Crystal; Space group; System; Functional; Remark; Result; experiment
Ni2Cu3; Immm; -; hybrid DFT (HSE06); -; "D(E) averaged from about 0.2 eV below to about 0.2 eV above E_F 0.289 states/eV per atom; maximum spin magnetic moment on a single atom 0.905 μB"; -
vanadium ditelluride; No. 186; -; r2SCAN+SOC; -; "D(E) averaged from about 0.2 eV below to about 0.2 eV above E_F 0.624 states/eV per atom; maximum spin magnetic moment on a single atom 1.575 μB; maximum absolute local orbital moment 0.052 μB"; -
K₂NaTa₃O₉; No. 164; (0001) biaxial strain, ε_∥ = -2.4%, ε_⊥ = 0; hybrid DFT (HSE06); -; "computed minimum direct band gap 3.938 eV; energy relative to the unstrained structure 24.47 meV/atom; mean in-plane normal stress in the tension-positive convention -13.32 GPa"; -
Ag₂In₂STe₃; No. 5; -; MACE-MPA-0 (machine-learned potential); -; "modulus of rigidity (Hill average) 12.07 GPa; Hill-averaged Young's modulus 32.77 GPa; polycrystalline Poisson's ratio ν (Hill average) 0.358; polycrystalline longitudinal sound velocity 3.144 km s⁻¹; transverse wave speed c_T in a polycrystalline solid 1.480 km s⁻¹; Debye temperature from elastic constants 155.6 K"; -
NiLiAs; No. 216; -; PET-OMat-S (machine-learned potential); without LO-TO splitting; ω_max(Γ) 383 cm⁻¹; -
NiAs-type PtSb; No. 194; -; PET-OMat-S (machine-learned potential); -; compression modulus 118 GPa; -
Fe3Ni2; P4/mmm; -; DFT (PBEsol); -; "D(E) averaged from about 0.2 eV below to about 0.2 eV above E_F 0.708 states/eV per atom; spin polarization ratio near the Fermi energy -18.61 %; maximum spin magnetic moment on a single atom 2.488 μB; magnetocrystalline anisotropy energy (positive for an easy axis) 0.048 meV/atom; MCA energy density (+ easy axis, − easy plane) 0.713 MJ/m³; orbital magnetic moment μ_L of the most magnetic species 0.051 μB"; "Fe0.6Ni0.4 (alloy, Fm-3m): ordered moment 2.44 μB (polycrystal, for Fe, 298 K, disordered, neutron scattering); Ni0.4Fe0.6 (alloy, Fm-3m): magnetic anisotropy constant 0.001 MJ/m³ (single crystal, 298 K, nominal composition)"
La₂GeBr₂; No. 164; +2.25% shear, axes [11̄00] and [112̄0]; PBEsol+D3(BJ); doubtful: the gap is so narrow that the bands may be inverted; reciprocal of the direction-averaged inverse hole effective mass 0.829 m₀; -
C6H8N2O2; P21/c; -; HSE06+D3; -; computed minimum direct band gap 3.351 eV; -
C₄H₇BrClNS₂; No. 9; pressure: 1 GPa; HSE06+D3; -; "cell parameter a 14.57 Å; b lattice parameter 5.547 Å; lattice parameter c 11.84 Å; D_calc 2.085 g cm⁻³; mean nearest-neighbour distance 1.359 Å; shortest H–X distance (X in the first shell) 1.085 Å"; -
Mg2Ti2Ir2InAl; P-4m2; +1% biaxial strain in the (001) plane, other dimensions held; GW (G0W0@PBEsol); -; "strong-absorption onset (α = 10 μm⁻¹) 1.654 eV; R(589 nm) 57.31 %; index of refraction n for 589 nm light 6.088; absorption index k at 589 nm 2.610; index of refraction n for 193 nm light 1.522; absorption index k at 193 nm 2.256"; -
C₁₄H₁₂O₈S₄; No. 2; -; r2SCAN+D4; -; electron band mass 3.21 m₀; -
Co₄PtAl₅; No. 123; (001) biaxial strain, ε_∥ = +1.6%, ε_⊥ = 0; DFT (PBEsol); -; "D(E) averaged from about 0.2 eV below to about 0.2 eV above E_F 0.431 states/eV per atom; energy relative to the unstrained structure 7.938 meV/atom; mean in-plane normal stress in the tension-positive convention 6.504 GPa"; -
RhPbS; No. 14; -; DFT (r2SCAN); -; "R(589 nm) 52.94 %; index of refraction n for 589 nm light 3.991; absorption index k at 589 nm 3.002; index of refraction n for 193 nm light 1.343; absorption index k at 193 nm 1.827"; -
alpha-cesium lead chloride; -; (001) biaxial strain, ε_∥ = -3%, ε_⊥ = 0; SCAN; -; computed energy gap 1.9 eV; -
Nb₂CSe₂; No. 166; in the unit cell of Nb₂CS₂; r2SCAN+D3(BJ); -; D(E) averaged from about 0.2 eV below to about 0.2 eV above E_F 0.226 states/eV per atom; -